DFT results

LDA run on AlCl3, selenium replacing chlorine (SeCl) in a sheet, +1% in-plane biaxial strain, 16.7% Se doping (remark: doubtful) finished: VBM depth below vacuum = 6.74 eV
PBE run on trigonal AlBN2(11-20) (P3m1), d_slab = 8.6 Å finished: VBM depth below vacuum = 5.12 eV